Calculated properties

PBE0-D3(BJ) predicts that the gas-phase reaction Ag(dmae) → Ag + dmae (dmae: 2-dimethylaminoethoxo) has a Ag-O distance to the leaving ligand in the reactant of 2.099 Å, a Ag-N distance to the leaving ligand in the reactant of 2.436 Å, a total Wiberg-Mayer bond order to the leaving ligand of 0.64, a Bader charge on the leaving ligand in the reactant of -0.56 e and an electronic dissociation energy to unrelaxed fragments of 217 kJ/mol.